Simulation summary

Calculations on the elementary step CCHCHCHC* + O* → CCHCHCC* + OH* on Ru(10-15) with harmonic transition-state theory on optB88-vdW//rev-vdW-DF2 (remark: the same calculation in rev-vdW-DF2 missed its lab check on barriers) yield a log10 of the forward reaction rate per site in s⁻¹ at unit coverages and 200 °C of -5.2, a log10 of the forward reaction rate per site in s⁻¹ at unit coverages and 300 °C of -2.0, a log10 of the forward reaction rate per site in s⁻¹ at unit coverages and 400 °C of 0.3 and a log10(k_rev/s⁻¹) at 300 °C, per site at unit coverages of 2.5.

Calculations on the decomposition of surface-bound SiH2I2 to surface-bound SiHI2 and hydrogen adatom on Mo(111) with harmonic transition-state theory on rev-vdW-DF2 (remark: this method missed its lab check on barriers; the path may rise further; it probably has a faster way to split; only an estimate, as no saddle converged) yield a log10 of the rate constant of the forward reaction in s⁻¹ at 200 °C of 6.9, a log10 of the rate constant of the forward reaction in s⁻¹ at 300 °C of 7.9, a log10 of the rate constant of the forward reaction in s⁻¹ at 400 °C of 8.6, a log10(k_rev/s⁻¹) at 300 °C, per site at unit coverages of -11.6 and a log10 of the reactive uptake coefficient per gas-surface collision at T = 300 °C of 0.0.